Computed values

* zinc-blende CdTe (F-43m), Ag on Cd's site next to a vacancy of Te, charge +1: r²SCAN (remark: such values missed their lab check, which had only other elements) initial-state chemical shift of the Te 3d binding energy with respect to the defect-free host, averaged over 3 atoms located 3.4 Å from the center of the defect 0.01 eV, initial-state chemical shift of the Cd 3d binding energy with respect to the defect-free host, averaged over 3 atoms located 4.4 Å from the center of the defect 0.66 eV, initial-state chemical shift of the Cd 3d binding energy with respect to the defect-free host, averaged over 3 atoms located 4.8 Å from the center of the defect 0.15 eV, initial-state chemical shift of the Te 3d binding energy with respect to the defect-free host, averaged over 2 atoms located 5.0 Å from the center of the defect 0.36 eV, initial-state chemical shift of the Cd 3d binding energy with respect to the defect-free host, averaged over 3 atoms located 5.5 Å from the center of the defect 0.06 eV, initial-state chemical shift of the Te 3d binding energy with respect to the defect-free host, averaged over 3 atoms located 6.2 Å from the center of the defect 0.41 eV